{"compound": "ordered CsLiSe0.5Te0.5", "space_group": "No. 99", "method": "PET-MAD-S 1.6 (machine-learned potential)", "shear modulus (Hill average) [GPa]": 11.42, "Young's modulus (Hill average) [GPa]": 28.53, "elastic constant C11 [GPa]": 35.38, "elastic constant C12 [GPa]": 8.29, "elastic constant C13 [GPa]": 13.35, "elastic constant C33 [GPa]": 29.94}
{"compound": "La2Ni2Al", "space_group": "No. 71", "method": "r2SCAN meta-GGA", "density of states within about 0.2 eV of the Fermi level [states/eV per atom]": 0.741, "shear modulus (Hill average) [GPa]": 23.47, "Young's modulus (Hill average) [GPa]": 63.65, "Poisson's ratio (Hill average)": 0.356, "longitudinal speed of sound in a polycrystal [km/s]": 3.951, "transverse speed of sound in a polycrystal [km/s]": 1.868}
{"compound": "Na2TlPSe4", "space_group": "No. 121", "method": "DD-r2SCANH", "calculated smallest direct gap [eV]": 3.285}
{"compound": "ordered Ca2SnSe0.5S3.5", "space_group": "No. 6", "method": "HSE06 hybrid DFT", "calculated band gap [eV]": 1.56}
{"compound": "Ba2NiCd", "space_group": "No. 160", "method": "PET-OMat-S (machine-learned potential)", "volume [Å³ per atom]": 39.5}
{"compound": "HfZr2Se3Te3", "space_group": "No. 156", "system": "under an applied pressure of 1.5 GPa", "method": "rev-vdW-DF2", "density of states within about 0.2 eV of the Fermi level [states/eV per atom]": 0.264}
{"compound": "Pb2Cd2S3Se", "space_group": "R-3m", "method": "PET-OMAD-S (machine-learned potential)", "elastic constant C44 [GPa]": 35.26, "Poisson's ratio (Hill average)": 0.315, "longitudinal speed of sound in a polycrystal [km/s]": 3.674, "transverse speed of sound in a polycrystal [km/s]": 1.909, "elastic Debye temperature [K]": 222.9}
{"compound": "BiSbV2O8", "space_group": "No. 3", "method": "r2SCAN+D3(BJ)-ATM", "mean electron effective mass [electron masses]": 1.30}
{"compound": "MgHfF6", "space_group": "Fm-3m", "method": "SCAN", "formation energy [eV per atom]": -3.96}
{"compound": "LiScSn2O6", "space_group": "No. 146", "system": "uniaxial [0001] strain of -1.2%", "method": "rigid-ion Morse (force field)", "remark": "without LO-TO splitting", "highest zone-center phonon frequency [cm⁻¹]": 801}
{"compound": "TaTi2C", "space_group": "No. 194", "method": "MACE-MPA-0 (machine-learned potential)", "remark": "without LO-TO splitting", "highest zone-center phonon frequency [cm⁻¹]": 592}
{"compound": "Ag3AsS2Te2", "space_group": "No. 5", "method": "GGA-PBEsol", "formation energy [eV per atom]": -0.01}
{"compound": "ordered CdSn0.5Ge0.5P2", "space_group": "No. 82", "system": "+1.2% equibiaxial strain in (100)", "method": "HSE06 hybrid DFT", "volume [Å³ per atom]": 24.2}
{"compound": "InAlBP3", "space_group": "No. 8", "method": "AM05", "hole mass (harmonic mean over directions) [m_e]": 0.274}
{"compound": "VPt", "space_group": "P4/nmm", "method": "HSE06 hybrid DFT", "calculated band gap [eV]": 0.00}
{"compound": "CsRbAu2I2F4", "space_group": "Cm", "method": "AM05", "calculated band gap [eV]": 0.61}
{"compound": "HfO2", "space_group": "P42/nmc", "system": "-1% uniaxial strain along [110]", "method": "r2SCAN meta-GGA", "lattice constant a [Å]": 3.563, "lattice constant c [Å]": 5.212, "density [g/cm³]": 10.56, "mean distance to the nearest neighbour [Å]": 2.055, "shortest distance from Hf to its first shell of neighbours [Å]": 2.055, "longest distance from Hf to its first shell of neighbours [Å]": 2.055, "measured": "unstrained HfO2 (phase not stated): density = 10.01 g/cm³"}
{"compound": "V3Au5", "space_group": "Amm2", "method": "r2SCAN+D3(BJ)", "net magnetic moment [μB per atom]": 0.87}
{"compound": "Ga6NP4As", "space_group": "No. 146", "method": "GGA-PBEsol", "bulk modulus [GPa]": 90}
{"compound": "V4SnTe8", "space_group": "No. 216", "method": "GGA-PBEsol", "remark": "without LO-TO splitting", "highest zone-center phonon frequency [cm⁻¹]": 289}
{"compound": "Y3LiNiCuAl3", "space_group": "No. 174", "method": "PET-OMat-S (machine-learned potential)", "lowest optical phonon at the zone centre (negative if imaginary) [cm⁻¹]": 103.8}
{"compound": "ordered Sn0.25Ge0.25Si0.5O2", "space_group": "No. 12", "method": "DFT-LDA", "volume [Å³ per atom]": 9.0}
{"compound": "ordered Hg0.25Mg0.75S0.5Te0.5", "space_group": "No. 8", "method": "HSE06 hybrid DFT", "calculated band gap [eV]": 1.04}
{"compound": "ordered InP0.8Sb0.2", "space_group": "No. 8", "system": "uniaxial [100] strain of +1%", "method": "r2SCAN meta-GGA", "lattice constant a [Å]": 14.28, "lattice constant b [Å]": 4.263, "lattice constant c [Å]": 10.46, "density [g/cm³]": 4.938, "mean distance to the nearest neighbour [Å]": 2.588, "shortest distance from P to its first shell of neighbours [Å]": 2.560}